[r²SCAN+rVV10] AlMe2Cl adsorbed on Si0.5Ge0.5(100)-(2×1), with one Cl on each dimer atom, coverage 0.82 per nm², reacted: split into AlCH3Cl2 (with Cl from the surface, on Cl) and CH3 (on Si), 1 Al-C bond opened (remark: not checked against measurements; one random arrangement of the alloy; counts from the monomer, though the vapour can be largely dimers; other products may be lower): reactive adsorption energy relative to the gas-phase molecule (negative = exothermic) = -1.50 eV
[transition-state theory on ωB97M-V//PBE0-D3(BJ) with Lindemann falloff] gas-phase reaction Al(N(CH3)2)(C2H5)2 → AlH(N(CH3)2)(C2H5) + C2H4 (remark: this method missed its lab check on main-group rates): log10 of the rate constant in s⁻¹ at 300 °C in 100 Pa of N₂ = -2.0
[r²SCAN-D4/SMD//B3LYP-D4] Ge–Si bond oxidation in Ge(SiH₃)(OH)₂-SiH₃ (SiGe cluster model) by aqueous H₂O₂, 4 further explicit waters, etchant at 1 mol/L, multistep oxidation (remark: this method missed its lab check; the change with temperature is unreliable; ωB97M-V's barriers for Ge and SiGe are far above those from measured etch rates): decadic logarithm of the Eyring–Polanyi rate per bond in s⁻¹ at 80 °C with etchant at 1 mol dm⁻³ = 2.0
[LDA] HfO₂ (polar orthorhombic Pca2₁) doped with Ba on 3.12% of the cation sublattice and charge-balanced by vacancies on 1.56% of O sites, (001) film at -3% biaxial strain, one quasi-random Hf31BaO63 cell, single domain, axis 1 the long one and 3 along the polarization as counted from fluorite (remark: not checked against measurements): C11 = 482 GPa, C22 = 379 GPa, C33 = 420 GPa, C23 = 155 GPa, C13 = 159 GPa, C12 = 221 GPa
[optB88-vdW//r²SCAN+rVV10] clean Ru(0001) surface, bis(ethylcyclopentadienyl)ruthenium adsorbed on a full inhibitor layer of 1,3-dimethylimidazol-2-ylidene (bound by IMe → C5H7N2* + ½ H2; 3.8 per nm²), 1.57 nm² cell (remark: not checked against measurements): E_ads of the molecule (negative = bound) = -0.83 eV
[r²SCAN+rVV10] lone Ag atom on a substrate-free h-BN monolayer with a four-atom hole left by taking out one B and its three nearest neighbours (remark: this method missed its lab check): depth of the deepest binding site below the free-atom energy (positive if bound) = 1.01 eV, energy at the top of the pass-through barrier, relative to the atom far from the sheet = -0.94 eV, ΔE at the most stable site vs. bulk Ag = 2.16 eV, saddle-point energy for Ag permeation through the sheet, relative to bulk Ag = 2.22 eV, ΔE at the most stable site, relative to an adatom on the defect-free sheet = -0.71 eV, relative energy of the pass-through transition state (zero: adatom on pristine sheet) = -0.65 eV
[r²SCAN+rVV10] clean W(110) surface, reaction MoCl5 → MoCl4* + Cl* at a full inhibitor layer of 1,3-dimethylimidazol-2-ylidene (bound by IMe → C5H7N2* + ½ H2; 3.4 per nm²), 1.48 nm² cell (remark: an unconfirmed saddle; the inhibitors move aside, over an unknown barrier): reacting Mo-Cl distance at the transition state = 2.91 Å, reacting Mo-W distance at the transition state = 2.73 Å, reacting Cl-W distance at the transition state = 3.32 Å
[r²SCAN+rVV10//rev-vdW-DF2] atomic C adlayer on Al-terminated θ-CuAl₂(001), 1.46 nm² cell (remark: not checked against measurements; the surface itself rearranges; lies above a mixture of thinner and denser layers in rev-vdW-DF2): average formation energy per adsorbate with respect to CH₄ and H₂ gases, 5.5 adsorbates/nm² = 2.05 eV
[ωB97M-V//ωB97X-D3(BJ)] the gas-phase dissociative electron attachment e⁻ + Ti(SiMe3)Cl3 → TiCl3⁻ + SiMe3 (remark: not checked against measurements): thermochemical onset at 0 K = -0.28 eV
[r²SCAN+rVV10//rev-vdW-DF2] Al(iPr-amd)I2 adsorbed on Al/Co-terminated CoAl(110), iPr-amd: N,N'-diisopropylacetamidinate (remark: the same calculation in rev-vdW-DF2 missed its lab check on binding energies; an adsorbate has partly split; the slab's lower magnetic state isn't used): ΔG_ads (harmonic approximation, 200 °C, 10 Pa) = -2.41 eV, ΔG_ads (harmonic approximation, 300 °C, 10 Pa) = -2.11 eV, ΔG_ads (harmonic approximation, 400 °C, 10 Pa) = -1.80 eV
[PBE0-D3(BJ)] gas-phase reaction Co(mmp)3 → Co(mmp)2 + mmp, mmp: 1-methoxy-2-methyl-2-propoxo (remark: a ground state's spin is unsure): r_min(Co–O), leaving ligand, reactant = 1.767 Å, r_max(Co–O), leaving ligand, reactant = 3.384 Å, overall Wiberg-Mayer bond order between the leaving ligand and the rest of the complex = 0.73, relaxed force constant of the bond that breaks = 330 N/m, Bader fragment charge of the leaving ligand before dissociation = -0.54 e, electronic dissociation energy with fragments kept at their geometries in the reactant = 277 kJ mol⁻¹
[HISS + transition-state theory with a kT/h prefactor] O vacancy near the interface of the (001) face of monoclinic HfO₂ on amorphous SiO₂, 6.0 Å into the amorphous SiO2 from interface 1, total charge 0, reaction: Si-Si + a free H atom → Si• + H-Si, or a bridge of H (remark: one path at one site in one model; not checked against measurements): log10 k_−1 (k_−1 in s⁻¹, reverse step, ZPE-corrected) at 125 °C = 7.1, log10 k_−1 (k_−1 in s⁻¹, reverse step, ZPE-corrected) at 400 °C = 9.7